First-principles data

crystal	case	functional	remark	segregation energy from a substitutional site in bulk RuAl (negative if bound) [eV]
Al substituting for Ru at the Σ5 (210)[001] symmetric tilt grain boundary in CsCl-type RuAl	substituting for Ru 0.5 Å from the boundary plane, one antisite atom per 1.19 nm²	r2SCAN	not checked against measurements	-0.13